BEEF-vdW predicts that O_i^{×} in cubic Pd5Cu5B2 (space group F-43m) (simulation box of 24 atoms) has an average DOS within approximately ±0.4 eV of the Fermi level of 0.337 states/eV per atom. DFT (PBEsol) gives orthorhombic CoB (space group Cmcm) an average DOS within approximately ±0.4 eV of the Fermi level of 0.457 states/eV per atom. DFT (PBEsol) gives TiN an average DOS within approximately ±0.4 eV of the Fermi level of 0.406 states/eV per atom. HSE06 hybrid DFT predicts that Ge_i^{×} in trigonal SnGeSi4 (space group P-3m1) (simulation box of 36 atoms) has an average DOS within approximately ±0.4 eV of the Fermi level of 0.096 states/eV per atom. DFT (PBEsol) gives a neutral H interstitial in ZrNbN2 (space group P63mc) (32-atom cell) an average DOS within approximately ±0.4 eV of the Fermi level of 0.347 states/eV per atom. DFT (PBEsol) gives Vac_Pt^{×} in tetragonal LaPtGaN (space group P4/nmm) (simulation box of 32 atoms) an average DOS within approximately ±0.4 eV of the Fermi level of 0.352 states/eV per atom. N12 predicts that tetragonal ZrTi3Nb2Sb2 (space group I4mm) has an average DOS within approximately ±0.4 eV of the Fermi level of 0.785 states/eV per atom and an enthalpy of mixing ΔH_mix from the P4/mmm end members Ti2NbSb and Zr2NbSb of 25.84 meV per atom. HSE06 hybrid DFT gives Cu substituting for Ni in Sc3Ni2Ga (space group P4/mmm) (1 in 8) an average DOS within approximately ±0.4 eV of the Fermi level of 0.465 states/eV per atom. r2SCAN meta-GGA predicts that VAu2 (space group Cmcm) has an average DOS within approximately ±0.4 eV of the Fermi level of 0.691 states/eV per atom, a spin polarization P close to the Fermi level of 54.26 % and a maximum local spin moment of 1.955 μB. DFT (PBEsol) gives Vac_Mg^{×} (site 2 of 3) in monoclinic SrMg6In6 (space group C2/m) (simulation box of 26 atoms) an average DOS within approximately ±0.4 eV of the Fermi level of 0.434 states/eV per atom. r2SCAN meta-GGA predicts that orthorhombic La2Co3RuGe4 (space group C222) has an average DOS within approximately ±0.4 eV of the Fermi level of 0.574 states/eV per atom, a spin polarization P close to the Fermi level of 7.44 % and a maximum local spin moment of 0.903 μB. DFT (PBEsol) predicts that As_Si in hexagonal Nb5Si3 (space group P63/mcm) (1/12 substitution) has an average DOS within approximately ±0.4 eV of the Fermi level of 0.657 states/eV per atom.